DFT results

compound  symmetry  case  functional  result
InBSb2  P-4m2  +2% uniaxial strain along [100], other dimensions held  DFT-r2SCAN  density of states within about 0.2 eV of the Fermi level 0.085 states/eV per atom; energy relative to the unstrained cell 3.317 meV/atom; uniaxial stress, positive in tension 1.954 GPa
BaPdPO6  P312  -  rMS-RPBEl  density of states within about 0.2 eV of the Fermi level 0.554 states/eV per atom
Hf3ZrCN3  P4/mmm  -  BEEF-vdW  density of states within about 0.2 eV of the Fermi level 0.291 states/eV per atom
NbS2  R-3m  -  HSE06+D3(BJ)  density of states within about 0.2 eV of the Fermi level 0.455 states/eV per atom; mean Fermi velocity 5.662 10⁵ m/s